Pb4CdTe3Se2 (C2/m) was studied in BEEF-vdW (remark: doubtful: the cell and its end members may not have kept one structure), where its energy of mixing from Pb4CdTe5 and Pb4CdSe5 in the I4/m structure equals 14.20 meV/atom.